compound, case, functional, remark, IR intensity per cell summed over both in-plane directions [km/mol]
α-cristobalite SiO2(101) surface with 4.9 single silanol groups per nm², "band of the bend of OH bonded to Si (mixed with the Si-O stretch of OH bonded to Si; 2 modes per cell) at the reacting site before the step O-HfBr3* + NH3 → O-HfBr2(NH2)* + HBr (earlier: HfBr4 binds at O-H and loses Br as HBr), 1.6 nm² cell", PBEsol, "not checked against measurements; rough, from few k-points", 210